## ilmenite NaSbO3, ion: Na, by: vacancy, directions: 1
a search for hops corrected in HSE06 (with a learned potential, which alone relaxed some or all structures) results
migration barrier for Na by vacancies along the easiest path, by HSE06: 0.37 eV